{"formula": "near-interface N vacancy in SiO2/Si3N4", "case": "6.2 Å into the amorphous Si3N4 from interface 2, at a site bonded to 3 Si", "xc": "HISS", "remark": "one site in one model; a metastable level in HSE06; a nearby site is lower; a lower state of another sort isn't counted; the same calculation in HSE06 missed its lab check", "(+2/+1) charge transition level above the VBM of amorphous Si3N4 [eV]": 1.08}